Computed values

| crystal | symmetry | system | functional | remark | result |
|---|---|---|---|---|---|
| MoP | P6̄m2 | Fe diffusing by the vacancy mechanism, on the P sublattice, in a pair with one P vacancy | r2SCAN | not checked against measurements; an upper bound; activation energies built on it missed their lab check | migration barrier within the (001) plane 1.86 eV; upper bound on the 3D migration barrier 3.42 eV; maximum saddle-point energy of the dopant-moving jumps, with the lowest dopant–vacancy pair as zero 0.84 eV |
| Mo₃Si | Pm3̄n | Ti diffusing by the vacancy mechanism, on the Mo sublattice, in a pair with one Mo vacancy | PBEsol on r2SCAN geometries | not checked against measurements; activation energies built on it missed their lab check | migration barrier in all three dimensions 3.18 eV; maximum saddle-point energy of the dopant-moving jumps, with the lowest dopant–vacancy pair as zero 3.00 eV |
| NNb | P6̄m2 | Ga diffusing by the vacancy mechanism, on the Nb sublattice, in a pair with one Nb vacancy | RPBE on r2SCAN geometries | not checked against measurements; activation energies built on it missed their lab check | migration barrier within the (001) plane 2.48 eV; upper bound on the 3D migration barrier 3.24 eV; maximum saddle-point energy of the dopant-moving jumps, with the lowest dopant–vacancy pair as zero 0.50 eV |
| diffusion of the pair of substitutional Co and a vacancy on Si sites in bulk C54 TiSi2 | - | - | RPBE | not checked against measurements | migration activation energy 0.75 eV |
| diffusion of the pair of substitutional Cl and a vacancy on N sites in bulk WC-type TaN | - | - | RPBE | not checked against measurements; not relaxed in its magnetic state | migration activation energy 3.64 eV |
| HfN | Fm-3m | Pd migration by the vacancy mechanism, on N's site, paired with a vacancy of N | optB86b-vdW on r2SCAN geometries | not checked against measurements; activation energies built on it missed their lab check | migration barrier in all three dimensions 3.35 eV; maximum saddle-point energy of the dopant-moving jumps, with the lowest dopant–vacancy pair as zero 2.87 eV |
| cubic AsGa | - | K interstitial migration, path: the lowest for long-range travel, charge +1 | PBEsol | - | migration barrier Em 1.03 eV |
| Ni₃Si | Pm3̄m | Mg interstitial migration | r2SCAN | not checked against measurements | migration barrier in all three dimensions 1.80 eV; highest saddle-point energy along the Mg diffusion path relative to bulk Mg 5.96 eV |
| cubic CTa | - | Ta-vacancy-assisted migration of Ta-site Cu, path: the lowest for long-range travel | r2SCAN | not checked against measurements | migration barrier Em 3.99 eV |
| Pd₂Si | P6̄2m | Os diffusing by the vacancy mechanism, on the Pd sublattice, in a pair with one Pd vacancy | RPBE on r2SCAN geometries | not checked against measurements; activation energies built on it missed their lab check | diffusion barrier along [001] 1.44 eV; upper bound on the 3D migration barrier 1.76 eV; maximum saddle-point energy of the dopant-moving jumps, with the lowest dopant–vacancy pair as zero 1.44 eV |
| CMo₂ | Pbcn | Cd interstitial migration, axes a < c < b | RPBE on r2SCAN geometries | not checked against measurements | diffusion barrier along [001] 0.54 eV; migration barrier in all three dimensions 1.70 eV; highest saddle-point energy along the Cd diffusion path relative to bulk Cd 8.22 eV |
| WSi2 | I4/mmm | Ca migration by the vacancy mechanism, on Si's site, paired with a vacancy of Si | PBEsol on r2SCAN geometries | not checked against measurements; activation energies built on it missed their lab check | migration barrier within the (001) plane 1.41 eV; upper bound on the 3D migration barrier 2.31 eV; maximum saddle-point energy of the dopant-moving jumps, with the lowest dopant–vacancy pair as zero 0.17 eV |
| Ti2AlC | P63/mmc | W migration by the vacancy mechanism, starting from W on Al's site and a vacancy of Al, whose lowest pair has W moved to Ti's site | optB86b-vdW on r2SCAN geometries | not checked against measurements; activation energies built on it missed their lab check | migration barrier within the (001) plane 1.20 eV; maximum saddle-point energy of the dopant-moving jumps, with the lowest dopant–vacancy pair as zero 1.15 eV |
| AlSc | Pm3̄m | K diffusing by the vacancy mechanism, on the Sc sublattice, in a pair with one Sc vacancy | optB86b-vdW on r2SCAN geometries | not checked against measurements; the whole cell distorts, so it may depend on the cell's size; an upper bound; activation energies built on it missed their lab check | migration barrier in all three dimensions 1.82 eV; maximum saddle-point energy of the dopant-moving jumps, with the lowest dopant–vacancy pair as zero 1.16 eV |
| diffusion of the pair of substitutional S and a vacancy on Al sites in bulk Al3Sc | - | - | RPBE+D4 | the same calculation in r2SCAN missed its lab check | migration activation energy 1.38 eV |
| wurtzite BeO | P63mc | Ga migration by the interstitial mechanism, path: the lowest for long-range travel within one plane, charge +1 | PBEsol | not checked against measurements | migration barrier Em 1.34 eV |
| interstitial F diffusion along the Σ3 (112)[11̄0] symmetric tilt boundary of CsCl-type RhAl | - | - | RPBE | not checked against measurements | diffusion barrier along [11̄0] 1.06 eV; diffusion barrier along [111̄] 1.37 eV; excess migration barrier over bulk for the easiest direction 0.53 eV; migration barrier in the easiest direction minus the bulk's, plus the segregation energy -0.84 eV |
| N₃Nb₄ | I4/mmm | Hf diffusing by the vacancy mechanism, on the Nb sublattice, in a pair with one Nb vacancy | PBEsol on r2SCAN geometries | not checked against measurements; activation energies built on it missed their lab check | migration barrier within the (001) plane 3.91 eV; upper bound on the 3D migration barrier 4.56 eV; maximum saddle-point energy of the dopant-moving jumps, with the lowest dopant–vacancy pair as zero 3.16 eV |
| NV₂ | P3̄1m | Ge interstitial migration | optB86b-vdW on r2SCAN geometries | not checked against measurements | migration barrier within the (001) plane 1.77 eV; migration barrier in all three dimensions 2.69 eV; highest saddle-point energy along the Ge diffusion path relative to bulk Ge 6.47 eV |
| CNb | Fm3̄m | Sb diffusing by the vacancy mechanism, on the Nb sublattice, in a pair with one Nb vacancy | RPBE on r2SCAN geometries | not checked against measurements; the ideal crystal is unstable in this method; activation energies built on it missed their lab check | migration barrier in all three dimensions 4.60 eV; maximum saddle-point energy of the dopant-moving jumps, with the lowest dopant–vacancy pair as zero 2.43 eV |
| anatase O₂Ti | I4₁/amd | Ar interstitial migration, path: the lowest for long-range travel, charge 0 | r2SCAN | not checked against measurements | migration barrier Em 0.60 eV |
| Si₂Zr | Cmcm | Nb interstitial migration, axis convention c < a < b | r2SCAN | not checked against measurements | diffusion barrier along [100] 1.93 eV; migration barrier within the (010) plane 2.06 eV; upper bound on the 3D migration barrier 4.50 eV; highest saddle-point energy along the Nb diffusion path relative to bulk Nb 4.36 eV |
| diffusion of the interstitial F along the Σ5 (310)[001] symmetric tilt grain boundary in fluorite NiSi2 | - | - | PBEsol | not checked against measurements | diffusion barrier along [001] 1.82 eV; diffusion barrier along [13̄0] 1.93 eV; excess migration barrier over bulk for the easiest direction 0.66 eV; migration barrier in the easiest direction minus the bulk's, plus the segregation energy -1.41 eV |
| NNb₂ | P3̄1m | Ir interstitial migration | r2SCAN | not checked against measurements; a lower, disordered structure isn't counted | migration barrier within the (001) plane 0.70 eV; migration barrier in all three dimensions 1.72 eV; highest saddle-point energy along the Ir diffusion path relative to bulk Ir 6.57 eV |
| RhSi | Pnma | Nb diffusing by the vacancy mechanism, replacing rhodium, paired with a rhodium vacancy, b the shortest and c the longest axis | RPBE on r2SCAN geometries | not checked against measurements; an upper bound; activation energies built on it missed their lab check | diffusion barrier along [010] 2.51 eV; upper bound on the 3D migration barrier 2.73 eV; maximum saddle-point energy of the dopant-moving jumps, with the lowest dopant–vacancy pair as zero 1.67 eV |
| diffusion of the B interstitial or interstitialcy along the Σ3 (112)[1-10] symmetric tilt grain boundary in diamond-cubic Si | - | charge +1 | r2SCAN | not checked against measurements; no finite-size charge correction | diffusion barrier along [11̄0] 1.37 eV; diffusion barrier along [111̄] 1.63 eV; excess migration barrier over bulk for the easiest direction 0.63 eV |
| diffusion of the pair of substitutional Ti and a vacancy on Ni sites along the Σ9 (221)[1-10] symmetric tilt grain boundary in CsCl-type NiAl | - | - | RPBE | not checked against measurements; a path might leave an antisite behind; a lower path may exist | diffusion barrier along [11̄0] 2.17 eV; diffusion barrier along [114̄] 2.79 eV; excess migration barrier over bulk for the easiest direction -0.30 eV; migration barrier in the easiest direction minus the bulk's, plus the segregation energy -1.43 eV |
| IrAl | Pm-3m | Na migration by the vacancy mechanism, on Al's site, paired with a vacancy of Al | RPBE on r2SCAN geometries | not checked against measurements; an upper bound; activation energies built on it missed their lab check | migration barrier in all three dimensions 2.18 eV; maximum saddle-point energy of the dopant-moving jumps, with the lowest dopant–vacancy pair as zero 2.12 eV |
| AlOs | Pm3̄m | Y diffusing by the vacancy mechanism, on the Al sublattice, in a pair with one Al vacancy | optB86b-vdW on r2SCAN geometries | not checked against measurements; an upper bound; activation energies built on it missed their lab check | migration barrier in all three dimensions 4.01 eV; maximum saddle-point energy of the dopant-moving jumps, with the lowest dopant–vacancy pair as zero 3.10 eV |
| cubic O₃Sc₂ | - | Sc-vacancy-assisted migration of Sc-site In, path: the lowest for long-range travel, charge -3 | PBEsol | not checked against measurements | migration barrier Em 2.33 eV |
| B₂Nb | P6/mmm | Fe diffusing by the vacancy mechanism, on the Nb sublattice, in a pair with one Nb vacancy | r2SCAN | not checked against measurements; the ideal crystal is unstable in this method; an upper bound; activation energies built on it missed their lab check | migration barrier within the (001) plane 4.89 eV; upper bound on the 3D migration barrier 6.83 eV; maximum saddle-point energy of the dopant-moving jumps, with the lowest dopant–vacancy pair as zero 1.28 eV |
| NbSi2 | P6222 | Pt migration by the vacancy mechanism, on Nb's site, paired with a vacancy of Nb | PBEsol on r2SCAN geometries | not checked against measurements; an upper bound; activation energies built on it missed their lab check | diffusion barrier along [001] 4.97 eV; upper bound on the 3D migration barrier 5.44 eV; maximum saddle-point energy of the dopant-moving jumps, with the lowest dopant–vacancy pair as zero 4.04 eV |